Calculated properties

Task: estimate the PET-OMAD-S (machine-learned potential) result for YSc2InN4 (Pmmm).
Answer: K0 184 GPa

Task: estimate the DFT-r2SCAN result for Cu2Ga2SeS3 (#5).
Answer: K0 81 GPa

Q: What does PET-OMat-S (machine-learned potential) give for InAl3P2Sb2 (#115)?
A: The K0 is 58 GPa.

Task: estimate the DFT-PBEsol result for ZrTaRu2 (P4/mmm).
Answer: K0 225 GPa

Q: What does DFT-PBEsol give for Na3AuC4N4 (#161)?
A: The K0 is 21 GPa.

Task: estimate the PET-OMAD-S (machine-learned potential) result for Sc6SnSi2Te3 (C2/m).
Answer: K0 67 GPa

Task: estimate the DFT-PBEsol result for CaYSe2 (P4/mmm).
Answer: K0 70 GPa

Task: estimate the DFT-PBEsol result for V2IrRh5 (#139).
Answer: K0 299 GPa

In the lab, ZrGeO4 (I41/a) at ambient pressure shows a bulk modulus of 238 GPa.
Q: What does DFT-PBEsol give for ZrGeO4 (#88) (at 10 GPa)?
A: The K0 is 267 GPa.

Q: What does DFT-PBEsol give for LiZnGe (#216)?
A: The K0 is 50 GPa.

Task: estimate the SevenNet-0 (machine-learned potential) result for RuCuAl2 (#8) (remark: doubtful: it relaxed to a cell whose proportions differ from the given one's by over 8%).
Answer: K0 148 GPa

Task: estimate the PET-OMAD-S (machine-learned potential) result for Sc3SnC (#221).
Answer: K0 103 GPa

Q: What does DFT-HSE06 give for Zr3TaC (#221)?
A: The K0 is 157 GPa.

Task: estimate the PET-OMat-S (machine-learned potential) result for SrYCuSe3 (Cmcm).
Answer: K0 48 GPa

Q: What does DFT-PBEsol give for AlWN3 (#11)?
A: The K0 is 55 GPa.

Q: What does DFT-PBEsol give for BaTiV2O8 (#164)?
A: The K0 is 76 GPa.

Task: estimate the DFT-PBEsol result for Hf4AsC2S (#187).
Answer: K0 185 GPa

Q: What does PET-MAD-S 1.6 (machine-learned potential) give for Hg3Se2Te (#44)?
A: The K0 is 43 GPa.

Task: estimate the DFT-PBEsol result for Ba3HfTi2O9 (P-3m1).
Answer: K0 176 GPa

Task: estimate the PET-MAD-S 1.6 (machine-learned potential) result for TiV3C2N2 (#139).
Answer: K0 250 GPa

Q: What does DFT-PBEsol give for Ca3CuAl3Sn2 (P-62m)?
A: The K0 is 57 GPa.

Task: estimate the DFT-PBEsol result for Ti3TaMoAl (#139).
Answer: K0 146 GPa

Task: estimate the PET-OMAD-S (machine-learned potential) result for PbSiS2Se2 (#5).
Answer: K0 12 GPa

Q: What does PET-OMAD-S+D3(BJ) (machine-learned potential) give for Sr2SI2 (#166)?
A: The K0 is 24 GPa.

Task: estimate the HISS result for RbCdIrBr6 (#149).
Answer: K0 16 GPa

Task: estimate the PET-OMAD-S (machine-learned potential) result for KCu2BiCl6 (#148).
Answer: K0 17 GPa

Task: estimate the DFT-PBEsol result for B2NP (#160).
Answer: K0 222 GPa

Q: What does PET-OMAD-S (machine-learned potential) give for In2HfO5 (Cmcm)?
A: The K0 is 156 GPa.

Q: What does DFT-HSE06 give for Ca2Zn2SiGe (#187)?
A: The K0 is 55 GPa.

Q: What does DFT-HSE06 give for La3InO (#123)?
A: The K0 is 51 GPa.

Task: estimate the DFT-PBEsol result for CoNi3Mn4 (#229).
Answer: K0 180 GPa

Task: estimate the PET-OMat-S+D3(BJ) (machine-learned potential) result for In3Ga4As7 (#160).
Answer: K0 59 GPa